Relaxed structures from a DFT study of CF4 adsorbed on bare monoclinic HfO2(001)

They can include metastable forms and reference structures, such as a clean host or a free molecule. Learned potentials proposed many of the starting structures, and made any amorphous part.

A slab (CF4Hf32O64), relaxed in r2SCAN+rVV10 with the first 24 atoms held:
101
Lattice="10.179 0 0 0 10.3684 0 0 0 27" pbc="T T F"
O 4.043 3.686 5
O 9.132 3.686 5
O 4.043 8.87 5
O 9.132 8.87 5
O 1.29 1.035 5.263
O 6.38 1.035 5.263
O 1.29 6.219 5.263
O 6.38 6.219 5.263
Hf 2.806 4.949 5.895
Hf 7.896 4.949 5.895
Hf 2.806 10.133 5.895
Hf 7.896 10.133 5.895
Hf 0.106 2.399 6.099
Hf 5.196 2.399 6.099
Hf 0.106 7.583 6.099
Hf 5.196 7.583 6.099
O 1.55 3.67 6.667
O 6.64 3.67 6.667
O 1.55 8.854 6.667
O 6.64 8.854 6.667
O 3.633 1.3 6.998
O 8.723 1.3 6.998
O 3.633 6.484 6.998
O 8.723 6.484 6.998
O 3.924 3.967 7.598
O 9.016 3.966 7.593
O 3.925 9.151 7.595
O 9.014 9.151 7.595
O 0.875 1.599 7.983
O 5.964 1.6 7.986
O 0.875 6.783 7.985
O 5.963 6.785 7.986
Hf 2.461 2.816 8.473
Hf 7.552 2.817 8.471
Hf 2.461 8.001 8.473
Hf 7.551 8.001 8.472
Hf 4.745 0.238 8.817
Hf 9.834 0.24 8.817
Hf 4.744 5.425 8.819
Hf 9.835 5.423 8.816
O 1.228 4.177 9.295
O 6.321 4.182 9.288
O 1.227 9.361 9.293
O 6.318 9.362 9.294
O 3.199 1.323 9.723
O 8.287 1.324 9.724
O 3.197 6.507 9.728
O 8.289 6.508 9.725
O 3.586 3.866 10.219
O 8.68 3.867 10.206
O 3.584 9.047 10.211
O 8.674 9.049 10.211
O 0.468 1.016 10.642
O 5.552 1.007 10.649
O 0.467 6.197 10.647
O 5.555 6.196 10.648
Hf 2.042 4.952 11.123
Hf 7.134 4.952 11.115
Hf 2.042 10.138 11.117
Hf 7.13 10.134 11.121
Hf 4.325 2.374 11.468
Hf 9.416 2.378 11.464
Hf 4.319 7.555 11.472
Hf 9.411 7.559 11.465
O 5.923 3.579 11.935
O 0.833 3.586 11.957
O 0.812 8.784 11.951
O 5.906 8.776 11.953
O 2.858 1.228 12.341
O 7.946 1.23 12.341
O 7.943 6.413 12.344
O 2.859 6.399 12.352
O 8.257 3.893 12.919
O 3.148 9.076 12.925
O 8.238 9.079 12.934
O 3.162 3.888 12.963
O 0.142 1.527 13.271
O 5.223 1.539 13.285
O 0.139 6.712 13.275
O 5.221 6.713 13.283
Hf 1.588 2.793 13.846
Hf 6.695 2.796 13.82
Hf 1.578 7.994 13.837
Hf 6.674 7.977 13.837
Hf 3.975 0.235 14.034
Hf 9.063 0.246 14.039
Hf 9.058 5.431 14.04
Hf 3.966 5.433 14.068
O 5.563 4.196 14.645
O 0.388 4.155 14.672
O 0.391 9.349 14.682
O 5.493 9.344 14.675
O 2.712 1.459 14.94
O 7.835 1.511 14.94
O 2.749 6.75 14.935
O 7.831 6.7 14.942
F 3.116 4.124 16.05
F 4.509 2.701 16.966
C 3.759 3.742 17.205
F 4.483 4.761 17.607
F 2.83 3.455 18.084

A slab (CF4Hf32O64), relaxed in r2SCAN+rVV10 with the first 24 atoms held:
101
Lattice="10.179 0 0 0 10.3684 0 0 0 27" pbc="T T F"
O 4.043 3.686 5
O 9.132 3.686 5
O 4.043 8.87 5
O 9.132 8.87 5
O 1.29 1.035 5.263
O 6.38 1.035 5.263
O 1.29 6.219 5.263
O 6.38 6.219 5.263
Hf 2.806 4.949 5.895
Hf 7.896 4.949 5.895
Hf 2.806 10.133 5.895
Hf 7.896 10.133 5.895
Hf 0.106 2.399 6.099
Hf 5.196 2.399 6.099
Hf 0.106 7.583 6.099
Hf 5.196 7.583 6.099
O 1.55 3.67 6.667
O 6.64 3.67 6.667
O 1.55 8.854 6.667
O 6.64 8.854 6.667
O 3.633 1.3 6.998
O 8.723 1.3 6.998
O 3.633 6.484 6.998
O 8.723 6.484 6.998
O 3.924 3.965 7.596
O 9.014 3.967 7.595
O 3.924 9.151 7.597
O 9.016 9.15 7.594
O 0.876 1.599 7.984
O 5.964 1.6 7.985
O 0.876 6.783 7.983
O 5.965 6.783 7.984
Hf 2.461 2.817 8.474
Hf 7.551 2.817 8.472
Hf 2.46 8.001 8.474
Hf 7.552 8.001 8.472
Hf 4.745 0.24 8.818
Hf 9.836 0.238 8.817
Hf 4.745 5.423 8.816
Hf 9.834 5.425 8.817
O 1.227 4.177 9.294
O 6.315 4.174 9.295
O 1.229 9.362 9.296
O 6.32 9.365 9.289
O 3.199 1.324 9.726
O 8.29 1.324 9.724
O 3.2 6.508 9.724
O 8.29 6.509 9.723
O 3.584 3.864 10.216
O 8.672 3.866 10.212
O 3.586 9.05 10.219
O 8.68 9.051 10.209
O 0.469 1.014 10.644
O 5.556 1.01 10.648
O 0.471 6.201 10.641
O 5.556 6.193 10.641
Hf 7.128 4.948 11.121
Hf 2.041 4.953 11.121
Hf 2.044 10.139 11.125
Hf 7.132 10.133 11.117
Hf 4.323 2.371 11.469
Hf 9.409 2.372 11.463
Hf 4.326 7.555 11.465
Hf 9.418 7.561 11.465
O 5.923 8.759 11.937
O 0.811 3.599 11.95
O 5.909 3.588 11.956
O 0.83 8.774 11.955
O 2.863 1.223 12.349
O 7.941 1.225 12.344
O 2.857 6.414 12.345
O 7.952 6.408 12.34
O 3.148 3.894 12.94
O 8.24 3.888 12.939
O 8.255 9.071 12.93
O 3.161 9.084 12.96
O 0.138 1.523 13.265
O 5.225 1.523 13.284
O 0.147 6.708 13.271
O 5.237 6.695 13.265
Hf 1.575 2.801 13.834
Hf 6.681 2.787 13.84
Hf 1.596 7.976 13.84
Hf 6.69 7.964 13.821
Hf 9.07 0.237 14.041
Hf 3.981 5.423 14.044
Hf 9.068 5.425 14.039
Hf 3.971 0.252 14.072
O 5.517 9.325 14.647
O 0.396 4.161 14.683
O 5.496 4.151 14.678
O 0.408 9.339 14.676
O 2.696 1.514 14.933
O 7.839 1.502 14.941
O 2.748 6.687 14.942
O 7.835 6.682 14.94
F 5.14 1.202 16.42
F 3.881 9.908 16.995
C 4.87 0.332 17.404
F 5.939 9.988 17.67
F 4.489 0.999 18.471
